DFT results

| compound | case | method | remark | ¹¹⁵In NMR quadrupolar coupling parameter C_Q [MHz] |
|---|---|---|---|---|
| amorphous In-Ga-Zn-O (In:Ga:Zn = 1:3:2) | In atom (bonded to 6 O at 2.09 to 2.43 Å), defect-free quenched configuration #2 | HSE06 on r2SCAN geometries | such values missed their lab check, which had only other elements; a learned potential made the glass | -204 |